Computed values

PBE gives antifluorite Li2Se (uniaxial strain ε = -1% along [111]) a computed smallest direct gap of 3.342 eV.